Within r2SCAN+rVV10, a surface Ru atom (bonded to H and 9 Ru, and to C of the adsorbate; 1.2 Å below the adsorbate-free surface's top heavy atom) beside intact adsorbed Ru(EtCp)2 on 0.25 ML O(hcp)/Ru(0001)-(2×2) (coverage 0.99 per nm²) is found to have a r(Ru-H) of 1.96 angstrom, a length of the shortest ruthenium–ruthenium bond of 2.58 angstrom, an upper end of the Ru–Ru bond-length range of 2.72 angstrom and a bond length between surface Ru and adsorbate C of 2.34 angstrom.